{"compound": "cubic TiTcPdAl", "space_group": "No. 216", "method": "DFT-PBEsol", "B_0 [GPa]": 202}
{"compound": "Ca2Ag", "space_group": "I4/mmm", "method": "r2SCAN-L", "N(E) within ~0.2 eV of E_F [states/eV per atom]": 0.922, "average electron speed at the Fermi level [10⁵ m/s]": 4.281}
{"compound": "monoclinic In₂GaSb₃", "space_group": "No. 12", "method": "DFT (r2SCAN)", "remark": "doubtful: it relaxed to a cell whose proportions differ from the given one's by over 8%", "V/N [Å³/atom]": 27.2}
{"compound": "tetragonal Sr₂PtCoSi₂", "space_group": "No. 115", "method": "hybrid DFT (HSE06)", "N(E) within ~0.2 eV of E_F [states/eV per atom]": 0.262}
{"compound": "monoclinic Ru₂Hf₂C₃", "space_group": "No. 12", "system": "+2.25% uniaxial strain along [001]", "method": "SevenNet-l3i5 (machine-learned potential)", "E_strain [meV per atom]": 2.642, "uniaxial stress (+ tensile, − compressive) [GPa]": 2.895}
{"compound": "orthorhombic Ni₅B₂", "space_group": "No. 65", "system": "spins ferromagnetic", "method": "SCAN", "net magnetization [Bohr magnetons per atom]": 0.25}
{"compound": "tetragonal MnCo₄Al₅", "space_group": "No. 123", "system": "on the lattice of MnCo4Ga5", "method": "DFT-PBEsol", "N(E) within ~0.2 eV of E_F [states/eV per atom]": 0.421, "spin polarization ratio near the Fermi energy [%]": 4.04, "largest local magnetic moment (spin contribution) [μ_B]": 2.219, "magnetocrystalline anisotropy energy (MAE, easy axis positive) [meV per atom]": 0.049, "MCA energy density (+ easy axis, − easy plane) [MJ/m³]": 0.669, "M_orb for the most magnetic atomic species [μ_B]": 0.030}
{"compound": "tetragonal Fe₇Sn", "space_group": "No. 139", "method": "DFT-PBEsol", "net magnetization [Bohr magnetons per atom]": 1.96}